DFT results

We ran DFT-r2SCAN on CrMg₂S₈Y₃ (R3̄m) and found that its modulus of rigidity is 27 GPa and its modulus of elasticity is 72 GPa.
When CaIn₇ (Fm3̄m) is calculated with DFT-r2SCAN, the modulus of rigidity is 12 GPa and the modulus of elasticity is 33 GPa.
We ran r²SCAN+D4 on S₃SbSc (P2₁/m) and found that its modulus of rigidity is 19 GPa and its modulus of elasticity is 47 GPa.
We ran r²SCAN+rVV10 on FNTh (R3̄m) and found that its modulus of rigidity is 68 GPa and its modulus of elasticity is 179 GPa.
We ran r²SCAN+rVV10 on GePtTe (P2₁3) and found that its modulus of rigidity is 76 GPa and its modulus of elasticity is 191 GPa.
We ran r²SCAN+U on CuO₉P₃ (P2₁2₁2₁) and found that its modulus of rigidity is 43 GPa and its modulus of elasticity is 101 GPa.
We ran DFT-r2SCAN on Au₃Lu₃Sb₄ (I4̄3d) and found that its modulus of rigidity is 41 GPa and its modulus of elasticity is 108 GPa.
When Nb₂RhZr₂ (I4/mmm) is calculated with DFT-PBEsol, the modulus of rigidity is 52 GPa and the modulus of elasticity is 141 GPa.
We ran r²SCAN+rVV10 on Ca4Fe9O17 (C2) and found that its modulus of rigidity is 62 GPa and its modulus of elasticity is 164 GPa.
We ran DFT-r2SCAN on AlNOZn (P3m1) and found that its modulus of rigidity is 86 GPa and its modulus of elasticity is 222 GPa.
We ran DFT-r2SCAN on YFe8Al4 (I4/mmm) and found that its modulus of rigidity is 64 GPa and its modulus of elasticity is 164 GPa.
We ran DFT-r2SCAN on Bi₄Sc₅Se (C2/m) and found that its modulus of rigidity is 39 GPa and its modulus of elasticity is 99 GPa.